DFT results

At the r2SCAN meta-GGA level, BaCrRuH6 (I41md) shows a calculated density of 4.54 g/cm3, a cohesive energy of the solid of 3.14 eV/atom and a N(EF) of 0.158 per eV per atom.
At the r2SCAN meta-GGA level, HfOsB (#51) shows a calculated density of 16.08 g/cm3, an E_hull (compound itself excluded from the hull) of 24 meV per atom, a cohesive energy of the solid of 7.66 eV/atom and a N(EF) of 0.19 per eV per atom.